Ti2Sr2As2OF2 (space group I4/mmm, no. 139) | HSE06 | calculated least direct gap 0.69 eV